First-principles data

| Crystal | Space group | Case | Theory | Remark | Substitution energy [eV] |
|---|---|---|---|---|---|
| Y3Ni2AuIn3 | P31m | Sc substituting for Y, 1 in 9 | SOGGA | - | 0.30 |
| tetragonal Cs2HfBrI5 | I4mm | Sr incorporated on the Cs sublattice, 1 in 8 | DFT (r2SCAN) | - | 0.88 |
| linzhiite (FeSi2) | - | Sb incorporated on the Fe sublattice, 1 in 8 | DFT (r2SCAN) | doubtful | 6.52 |
| rhombohedral In3Al2PSb4 | R3m | Sn incorporated on the Sb sublattice (site 2 of 4), 1 in 16 | MACE-MPA-0 (machine-learned potential) | - | 0.42 |
| triclinic Mo4SSeTe6 | P1 | Sc incorporated on the Mo sublattice (site 2 of 4), 1 in 16 | hybrid DFT (HSE06) | doubtful: it includes the strain energy of another functional's geometry | -1.44 |
| monoclinic SiSn | C2 | Sb incorporated on the Sn sublattice (site 3 of 5), 1 in 15 | AM05 | doubtful: it includes the strain energy of another functional's geometry | 0.44 |
| GaAl2N2As | P3m1 | Cd substituting for Al (site 3 of 4), 1 in 16 | DFT (PBEsol) | doubtful | 2.03 |
| 4H-SiC | P63mc | B incorporated on the C sublattice (site 2 of 2), 1 in 16 | rSCAN | doubtful | 2.39 |
| monoclinic LiInP2O7 | P21 | Na incorporated on the Li sublattice, 1 in 6 | r²SCAN+D4 | doubtful: the cell isn't fully relaxed | 0.25 |
| tetradymite-type Bi2Te2Se | - | Br incorporated on the Te sublattice, 1 in 14 | SCAN+rVV10 | doubtful: it includes the strain energy of another functional's geometry | -0.35 |
| tetragonal La8Ge5Sn | I-4 | As incorporated on the Ge sublattice (site 1 of 2), 1 in 10 | vdW-DF2 | doubtful: it includes the strain energy of another functional's geometry | -1.14 |
| orthorhombic AuBiOS | Cmme | Si incorporated on the Bi sublattice, 1 in 8 | MACE-MPA-0 (machine-learned potential) | - | -1.03 |
| hexagonal HfZr5N6 | P-6m2 | Sc incorporated on the Zr sublattice (site 1 of 3), 1 in 20 | PET-OMAD-S (machine-learned potential) | - | -0.02 |
| tetragonal YRhAu2 | P4/mmm | Hf incorporated on the Y sublattice, 1 in 8 | DFT (LDA) | doubtful: it includes the strain energy of another functional's geometry | 0.62 |
| trigonal W2S3Se | P3m1 | P incorporated on the Se sublattice, 1 in 4 | rev-vdW-DF2 | - | 1.19 |
| orthorhombic Cs2Cu2ZrTe4 | C222 | Hf incorporated on the Zr sublattice, 1 in 4 | DFT (r2SCAN) | - | 0.24 |
| tetragonal Pt2Ge | I4/mmm | Sb incorporated on the Ge sublattice, 1 in 8 | r²SCAN+SOC | - | 0.64 |
| monoclinic InAl2BP4 | Pm | Sn incorporated on the P sublattice (site 4 of 4), 1 in 16 | DFT (r2SCAN) | - | 0.98 |
| ilmenite-type NiTiO3 | - | vanadium incorporated on the Ni sublattice, 1 in 8 | BEEF-vdW | doubtful: it includes the strain energy of another functional's geometry | -2.60 |
| trigonal CsTlTe | P3m1 | Zn incorporated on the Tl sublattice, 1 in 9 | hybrid DFT (HSE06) | doubtful | 0.89 |
| K2CuVS4 | Fddd | Cl substituting for S, 1 in 16 | DFT (r2SCAN) | - | -0.26 |
| trigonal Hf2ZrTi2S10 | P3m1 | Bi incorporated on the Ti sublattice (site 1 of 2), 1 in 6 | r²SCAN+rVV10 | - | 4.18 |
| Ca4MgAg | P4/mmm | Li substituting for Ag, 1 in 4 | DFT (r2SCAN) | - | 0.60 |
| Pb4SnSSe4 | R3m | Cl substituting for S, 1 in 4 | DFT (LDA) | - | -0.29 |
| monoclinic NaGeSbO5 | C2/c | Ga incorporated on the Ge sublattice, 1 in 6 | hybrid DFT (HSE06) | doubtful: it includes the strain energy of another functional's geometry | 2.53 |
| monoclinic In7GaSe6S2 | Pm | Cl incorporated on the S sublattice (site 2 of 2), 1 in 4 | r²SCAN+D4+SOC | doubtful: it includes the strain energy of another functional's geometry | 0.74 |
| tetragonal V5Se4 | I4/m | Si incorporated on the vanadium sublattice (12-fold site), 1 in 15 | PET-MAD-S 1.6 (machine-learned potential) | - | 0.65 |
| tetragonal Ta5Ru3 | P4/mmm | Hf incorporated on the Ta sublattice (site 3 of 3), 1 in 20 | BEEF-vdW | doubtful: it includes the strain energy of another functional's geometry | -0.57 |
| rhombohedral Rh2ZnSn4 | R-3m | Ag incorporated on the Zn sublattice, 1 in 4 | PET-OMat-S (machine-learned potential) | - | 0.31 |
| triclinic In3GaP2Sb2 | P1 | Sn incorporated on the Sb sublattice (site 2 of 2), 1 in 8 | PET-MAD-S 1.6 (machine-learned potential) | - | 0.74 |
| hexagonal Mg4IrPtAl2 | P-6m2 | Pd incorporated on the Pt sublattice, 1 in 4 | OFR2 | doubtful: it includes the strain energy of another functional's geometry | 0.90 |
| RuIr3 | I4/mmm | Co substituting for Ru, 1 in 8 | DFT (PBEsol) | doubtful | 0.20 |